Calculated properties

Formula & Symmetry & Case & Method & Remark & Surface energy [J m-2] \\
\hline
TiWRu$_2$ & P4/mmm & (110) surface, film 10.4 angstroms in thickness & DFT-LDA & doubtful: it includes the strain energy of another functional's geometry & 2.88 \\
ZrCuSiAs & P4/nmm & (100) surface, film 3.6 angstroms in thickness & SevenNet-l3i5 (machine-learned potential) & - & 1.26 \\
zinc-blende ZnO & - & (110) surface, film 8.2 angstroms in thickness & PET-OMat-S+D3(BJ) (machine-learned potential) & - & 1.23 \\
ZrTi$_4$N$_5$ & Immm & (001) surface, film 15.2 angstroms in thickness & DFT (PBEsol) & - & 2.93 \\
Mg$_3$Lu & Pm-3m & (111) surface, film 5.2 angstroms in thickness & PET-OMat-S (machine-learned potential) & - & 0.74 \\
FeIr$_3$ & Pm-3m & (111) surface, film 4.3 angstroms in thickness & DFT (PBEsol) & doubtful & 2.77 \\
Cs$_2$Se & Pnma & (001) surface, film 10.7 angstroms in thickness & DFT-LDA & doubtful: it includes the strain energy of another functional's geometry & 0.21 \\
ScInO$_3$ & R-3 & (10-11) surface, film 13.2 angstroms in thickness & DFT (PBEsol) & doubtful: it includes the strain energy of another functional's geometry & 1.70 \\